DFT results

Compound; Functional; Remark; Result
film of Mg(0001) on ScAuSn(100); r2SCAN+rVV10; this method failed a lab check: work of separation; work of interfacial separation 1.53 J/m^2
film of Ru(10-10) on AlB2-type YSi2(10-10), coincidence cell 3; r2SCAN+rVV10; -; "work of interfacial separation 4.23 J/m^2; minimum atom–atom distance between film and substrate 2.35 Å; work function of Ru minus that of YSi2 0.292 eV"